First-principles data

[an optimally tuned hybrid with spin-orbit coupling] ZnSO4 (P-1, no. 2): theoretical energy band gap = 9.9 eV